First-principles data

With PET-OMat-S (machine-learned potential), we obtain for LiSb2 [Cmcm] a formation energy from the elements of -0.18 eV atom⁻¹.
With LAK, we obtain for GeO2 [Ima2] (remark: doubtful: it includes the strain energy of another functional's geometry) a formation energy from the elements of -1.74 eV atom⁻¹. In the lab, GeO2 (phase not stated) shows a formation enthalpy of -2.004 eV/atom (298 K).
With PET-OMat-S (machine-learned potential), we obtain for GaInN2 [R3m] a formation energy from the elements of -0.17 eV atom⁻¹.
Calculations on Ge2BiInTe5 [R3m] with PET-MAD-S 1.6 (machine-learned potential) (remark: doubtful: it includes the strain energy of another functional's geometry) yield a formation energy from the elements of -0.19 eV atom⁻¹.
With PET-OMAD-S (machine-learned potential), we obtain for SnGe4SSe4 [C2/m] a formation energy from the elements of -0.27 eV atom⁻¹.
Calculations on GaAlNP [P3m1] with PET-OMAD-S (machine-learned potential) yield a formation energy from the elements of -0.42 eV atom⁻¹.
With SevenNet-l3i5 (machine-learned potential), we obtain for CoCuAl5 [Cm] a formation energy from the elements of -0.30 eV atom⁻¹.
Calculations on HfTi2W3N6 [P3m1] with GGA-PBE (remark: doubtful: it includes the strain energy of another functional's geometry) yield a formation energy from the elements of -0.80 eV atom⁻¹.
With r²SCAN, we obtain for antiperovskite Li3OCl a formation energy from the elements of -2.01 eV atom⁻¹.
Calculations on tetragonal K2SnCl6 [P4/mnc] with MACE-MPA-0+D3(BJ) (machine-learned potential) yield a formation energy from the elements of -1.73 eV atom⁻¹. As measured, K2SnCl6 (Fm-3m) has a formation enthalpy of -1518 kJ/mol (single crystal, 298 K).
Calculations on TaCo2Cu [P3m1] with GGA-PBEsol yield a formation energy from the elements of 0.26 eV atom⁻¹.
Calculations on In4GaPSb4 [Cm] with DFT-LDA (remark: doubtful: it includes the strain energy of another functional's geometry) yield a formation energy from the elements of -0.10 eV atom⁻¹.